Computed values

compound & symmetry & method & remark & result \\
\hline
ZrPt3S8 & P-3m1 & PET-OMat-S+D3(BJ) (machine-learned potential) & - & second-order elastic constant C$_{44}$ 17.85 GPa; polycrystalline Poisson's ratio ν (Hill average) 0.272 \\
Ta4AlSi & I422 & PET-MAD-S 1.6 (machine-learned potential) & - & second-order elastic constant C$_{44}$ 109.2 GPa; polycrystalline Poisson's ratio ν (Hill average) 0.256; longitudinal acoustic velocity (polycrystalline average) 4.876 km s⁻¹; isotropic aggregate V$_S$ 2.791 km s⁻¹; Debye temperature from elastic constants 362.9 K \\
trigonal Ta$_5$TiCN$_5$ & P3m1 & SevenNet-0 (machine-learned potential) & - & second-order elastic constant C$_{44}$ 102.6 GPa; polycrystalline Poisson's ratio ν (Hill average) 0.309; longitudinal acoustic velocity (polycrystalline average) 6.069 km s⁻¹; isotropic aggregate V$_S$ 3.188 km s⁻¹; Debye temperature from elastic constants 478.2 K \\
tetragonal CsRbCd$_2$Sb$_2$ & P4mm & PET-MAD-S 1.6 (machine-learned potential) & - & second-order elastic constant C$_{44}$ 8.69 GPa; polycrystalline Poisson's ratio ν (Hill average) 0.253; longitudinal acoustic velocity (polycrystalline average) 2.539 km s⁻¹; isotropic aggregate V$_S$ 1.460 km s⁻¹; Debye temperature from elastic constants 146.6 K \\
trigonal Cd$_3$Zn$_3$S$_4$Te$_2$ & P3m1 & Stillinger-Weber (force field) & - & second-order elastic constant C$_{44}$ 29.70 GPa; polycrystalline Poisson's ratio ν (Hill average) 0.297; longitudinal acoustic velocity (polycrystalline average) 4.943 km s⁻¹; isotropic aggregate V$_S$ 2.656 km s⁻¹; Debye temperature from elastic constants 301.7 K \\
trigonal CsYHgBr$_6$ & P312 & PET-OMAD-S+D3(BJ) (machine-learned potential) & doubtful: it relaxed to a cell whose proportions differ from the given one's by over 8% & second-order elastic constant C$_{44}$ 3.95 GPa; polycrystalline Poisson's ratio ν (Hill average) 0.394; longitudinal acoustic velocity (polycrystalline average) 2.050 km s⁻¹; isotropic aggregate V$_S$ 0.857 km s⁻¹; Debye temperature from elastic constants 87.33 K \\
trigonal In$_4$Al$_2$AsBi$_5$ & P3m1 & DFT (PBEsol) & - & second-order elastic constant C$_{44}$ 16.11 GPa; polycrystalline Poisson's ratio ν (Hill average) 0.300; longitudinal acoustic velocity (polycrystalline average) 3.142 km s⁻¹; isotropic aggregate V$_S$ 1.680 km s⁻¹; Debye temperature from elastic constants 172.0 K \\
NaAgZnSiTe4 & I-4 & PET-OMat-S (machine-learned potential) & - & second-order elastic constant C$_{44}$ 10.65 GPa; maximum phonon frequency at Γ (simulation cell) 332.8 cm^-1; polycrystalline Poisson's ratio ν (Hill average) 0.375 \\
LiFeZr2O6 & R3 & DFT (PBEsol) & - & second-order elastic constant C$_{44}$ 46.15 GPa; maximum spin magnetic moment on a single atom 3.881 μB; polycrystalline Poisson's ratio ν (Hill average) 0.317; longitudinal acoustic velocity (polycrystalline average) 6.478 km s⁻¹; isotropic aggregate V$_S$ 3.355 km s⁻¹; Debye temperature from elastic constants 497.3 K \\
tetragonal YHfCu$_4$ & P4/mmm & PET-OMAD-S (machine-learned potential) & - & second-order elastic constant C$_{44}$ 52.38 GPa; polycrystalline Poisson's ratio ν (Hill average) 0.334 \\
Rb2MnCl4Br2 & I4/mmm & DFT (PBEsol) & - & second-order elastic constant C$_{44}$ 9.00 GPa; maximum spin magnetic moment on a single atom 2.826 μB; polycrystalline Poisson's ratio ν (Hill average) 0.268; longitudinal acoustic velocity (polycrystalline average) 2.566 km s⁻¹; isotropic aggregate V$_S$ 1.444 km s⁻¹; Debye temperature from elastic constants 158.4 K \\
Rb2GeCl5Br & I4mm & PET-OMAD-S (machine-learned potential) & - & second-order elastic constant C$_{44}$ 9.24 GPa; polycrystalline Poisson's ratio ν (Hill average) 0.256; longitudinal acoustic velocity (polycrystalline average) 2.603 km s⁻¹; isotropic aggregate V$_S$ 1.490 km s⁻¹; Debye temperature from elastic constants 162.7 K \\
rhombohedral SrMgSe$_2$ & R-3m & PET-OMat-S (machine-learned potential) & - & second-order elastic constant C$_{44}$ 30.52 GPa; polycrystalline Poisson's ratio ν (Hill average) 0.268; longitudinal acoustic velocity (polycrystalline average) 4.403 km s⁻¹; isotropic aggregate V$_S$ 2.479 km s⁻¹; Debye temperature from elastic constants 278.0 K \\
tetragonal Li$_4$ZrS$_4$ & I-42m & PET-OMAD-S+D3(BJ) (machine-learned potential) & - & second-order elastic constant C$_{44}$ 10.35 GPa; polycrystalline Poisson's ratio ν (Hill average) 0.310; longitudinal acoustic velocity (polycrystalline average) 4.596 km s⁻¹; isotropic aggregate V$_S$ 2.411 km s⁻¹; Debye temperature from elastic constants 296.2 K \\
rhombohedral Al$_7$P$_5$Sb$_2$ & R3m & DFT (PBEsol) & - & second-order elastic constant C$_{44}$ 33.13 GPa; polycrystalline Poisson's ratio ν (Hill average) 0.283; calculated Vickers hardness (empirical relation) 5.568 GPa; longitudinal acoustic velocity (polycrystalline average) 6.302 km s⁻¹; isotropic aggregate V$_S$ 3.467 km s⁻¹; Debye temperature from elastic constants 406.3 K \\
tetragonal TaNbMo$_6$ & P4/mmm & PET-OMat-S (machine-learned potential) & - & second-order elastic constant C$_{44}$ 78.05 GPa; polycrystalline Poisson's ratio ν (Hill average) 0.322; longitudinal acoustic velocity (polycrystalline average) 5.763 km s⁻¹; isotropic aggregate V$_S$ 2.955 km s⁻¹; Debye temperature from elastic constants 388.5 K \\